Calculated properties

r2SCAN+rVV10 on rescaled r2SCAN geometries gives Ar trapped at a vacancy of Al in ScAl (space group Pm-3m) (remark: not checked against measurements) a log10 of the vacancy-to-host-atom ratio at which half of the argon is trapped at 100 °C of -46.6, a log10 of the vacancy-to-host-atom ratio at which half of the argon is trapped at 400 °C of -26.4 and a log10 of the vacancy-to-host-atom ratio at which half of the argon is trapped at 800 °C of -17.0. RPBE on rescaled r2SCAN geometries gives Ar bound to the Ir vacancy in cubic IrAl (space group Pm-3m) (remark: not checked against measurements; the real crystal is probably full of vacancies, unlike this ideal one; the small cell strains the interstitial, raising its energy) a log10 of the vacancy-to-host-atom ratio at which half of the argon is trapped at 100 °C of -88.6, a log10 of the vacancy-to-host-atom ratio at which half of the argon is trapped at 400 °C of -49.0 and a log10 of the vacancy-to-host-atom ratio at which half of the argon is trapped at 800 °C of -30.7. r2SCAN+rVV10 on rescaled r2SCAN geometries predicts that Ar bound to the Ti vacancy in orthorhombic TiSi (space group Pnma) (remark: not checked against measurements; the small cell strains the interstitial, raising its energy) has a log10 of the vacancy-to-host-atom ratio at which half of the argon is trapped at 100 °C of -62.5, a log10 of the vacancy-to-host-atom ratio at which half of the argon is trapped at 400 °C of -34.9 and a log10 of the vacancy-to-host-atom ratio at which half of the argon is trapped at 800 °C of -22.1.